## K2PdC2 (P-3m1, No. 164)
r2SCAN+rVV10 results
volume per atom: 23.3 A^3/atom